Computed values

We ran DD-r2SCANH with spin-orbit coupling on hexagonal ordered Ga<sub>0.5</sub>Al<sub>0.5</sub>Te (P-6m2) and found that its difference between the lowest direct and fundamental band gaps (E<sub>dir</sub> − E<sub>g</sub>) in DD-r2SCANH is 0.50 eV.
We ran DD-r2SCANH with spin-orbit coupling on orthorhombic Au<sub>2</sub>(SeO<sub>3</sub>)<sub>2</sub>(SeO<sub>4</sub>) (Cmc2<sub>1</sub>) and found that its difference between the lowest direct and fundamental band gaps (E<sub>dir</sub> − E<sub>g</sub>) in DD-r2SCANH is 0.13 eV.
When InAgCs2Cl6 double perovskite (Fm-3m) is calculated with DD-r2SCANH with spin-orbit coupling, the difference between the lowest direct and fundamental band gaps (E<sub>dir</sub> − E<sub>g</sub>) in DD-r2SCANH is 0.00 eV.
We ran DD-r2SCANH with spin-orbit coupling on LiNbO3-type LiTaO<sub>3</sub> and found that its difference between the lowest direct and fundamental band gaps (E<sub>dir</sub> − E<sub>g</sub>) in DD-r2SCANH is 0.02 eV.